DFT results

LiAl(CN2)2 (Pbcn) was studied in DFT (r2SCAN), where its mean Li on-site force constant equals 36 N/m, its mean Al on-site force constant equals 254 N/m, its mean C on-site force constant equals 936 N/m and its mean N on-site force constant equals 555 N/m.